Simulation summary

Formula & Symmetry & System & Theory & Remark & Result \\
\hline
gas-phase ion-pair dissociation e⁻ + CHCl → CCl⁺ + H⁻ + e⁻ & - & - & B2GP-PLYP-D3(BJ)//ωB97X-D3(BJ) & not checked against measurements; a ground state's spin is unsure & thermochemical onset at 0 K 11.63 eV \\
V & Im-3m & O trapped at a vacancy, O next to 5 V & r2SCAN+rVV10 on rescaled r2SCAN geometries & not checked against measurements; run without spin, though r2SCAN would give the crystal moments & vacancy trapping energy of interstitial oxygen neglecting zero-point energy (positive when trapping is favorable) 0.38 eV; E_b(O–vacancy) for interstitial O (positive = bound, incl. r²SCAN ZPE) 0.39 eV \\
a-InGaZnO4 obtained at a quenching rate of 3 K ps⁻¹ & - & O atom (bonded to 1 Ga and 2 Zn; 3.08 Å from the defect) at an O vacancy holding one H (charge -1; as H on metal; the missing O was bonded to 3 In; nearest metals In at 1.9 Å, In at 1.9 Å, In at 2.0 Å, Zn at 2.9 Å and Ga at 3.5 Å) & DFT (r2SCAN) & not checked against measurements; a learned potential made the glass; metals trap two of the electrons, and in HSE06 such forms are almost never as stable as charge +1; includes a lasting rearrangement of the glass; without the cell's charged background, about 0.2 eV higher per unit of positive charge; with the core hole its sign may differ & initial-state ΔBE(O 1s) vs. the O mean in the defect-free film -0.20 eV; ΔE_B(O 1s, initial state) with respect to the same site in the defect-free cell 0.10 eV \\
wurtzite-type AlN with gadolinium substituted on 33.3% of the cation sites & - & (0001) thin film under +1% biaxial strain, one quasirandom Al32Gd16N48 supercell & DFT-PBEsol & the same calculation in r2SCAN+rVV10 missed its lab check & ε∞ (E ⊥ c) 5.95; ε_zz^∞ (z ∥ c) 6.02 \\